1. amorphous SiO2 surface with an OH density of 4.1 nm⁻², Mo(CO)6 adsorbed on a full inhibitor layer of butyl(dimethylamino)dimethylsilane (bound by SiMe2(nBu)(NMe2) + H* → SiC6H15* + C2H7N; 2.1 per nm²), 1.45 nm² cell: transition-state theory on r²SCAN+rVV10 (remark: not checked against measurements; one patch of a glass that a learned potential made; the slab has a lower form; with estimated vibrations) log10(k_des/s⁻¹) for molecular desorption at 150 °C 12.2